Compound & Space group & Method & Remark & E$_{mix}$ (ref. InGa$_2$P$_2$Sb and InAl$_2$P$_2$Sb, both Cm) [meV per atom] \\
\hline
InAlGaP2Sb & Cm & LDA & doubtful: it includes the strain energy of another functional's geometry & 12.52 \\